Calculated properties

Task: estimate the r²SCAN result for BaLa2WO7 in P2_1/c, #14.
Answer: shortest W–O bond length 1.89 Å, shortest La–O bond length 2.35 Å and shortest Ba–O bond length 2.65 Å